a vacuum-separated ZrO<sub>2</sub> (101) slab containing 6 cation planes and constructed from the tetragonal structure (space group P42/nmc) (planes indexed in a 3.6 Å × 3.6 Å × 5.2 Å cell, no surface passivation, 1 substitutional Ba (Zr site, top cation layer) and 1 vacant O site per 45 Å² cell) was studied in r2SCAN+rVV10 (remark: not checked against measurements), where its average effective coordination number (ECN) of barium atoms equals 6.8, its mean Ba–ligand bond length equals 2.623 Å, its average Bader charge of Ba equals 1.59 e, its distance from the O vacancy to the nearest Ba atom equals 4.13 Å and its average bond vector change in regions remote from the dopants equals 0.01 Å.